First-principles data

According to Stillinger-Weber (force field), orthorhombic CdHg3STe3 (space group No. 38) (-0.8% biaxial strain in the (001) plane) has a lowest zone-center optical phonon frequency (negative if imaginary) of 41.84 1/cm.